First-principles data

crystal & system & theory & remark & forward barrier from the adsorbed state [eV] & ΔE_TS vs. isolated reactants [eV] & ΔE‡_rev (adsorbed products → TS) [eV] \\
\hline
a-SiO2 with 4.1 F atoms/nm² & etch step (*O)SiF3 + COF2(g) → *OCOF + SiF4(g) (COF2 breaking the last Si-O back bond; once the site has reacted with 2 HF), at the Si that starts bonded to F at 1.56, F at 1.57, F at 1.57 and O at 1.60 Å, whose 1.60 Å bond breaks, 1.45 nm² cell & HSE06-D3(BJ)//r2SCAN+rVV10 & r2SCAN+rVV10 missed its lab check on barriers; one patch of a glass that a learned potential made; one site of one small amorphous model; the surface is metastable, as it has a lower form & 2.60 & 2.29 & 2.45 \\